Calculated properties

Cd2Zn2Hg2S5Te [P1]; HSE06; energy of mixing from Cd2Zn4S5Te and Cd2Hg4S5Te in the P3 structure: 4.376 meV/atom